When Ba₂Sr₂BiSbTe (space group P2₁2₁2₁, #19) is calculated with optB86b-vdW, the computed minimum direct band gap is 1.16 eV.